gaseous (SiMe2OMe)2O, name: 1,3-dimethoxytetramethyldisiloxane by G0W0@ωB97X-D3(BJ)//ωB97X-D3(BJ) (remark: not checked against measurements) => ionisation energy of occupied level 21, counted from the highest, degenerate levels grouped 22.1 eV, ionisation energy of occupied level 22, counted from the highest, degenerate levels grouped 22.3 eV, ionisation energy of occupied level 23, counted from the highest, degenerate levels grouped 22.9 eV, ionisation energy of occupied level 24, counted from the highest, degenerate levels grouped 30.1 eV, ionisation energy of occupied level 25, counted from the highest, degenerate levels grouped 31.2 eV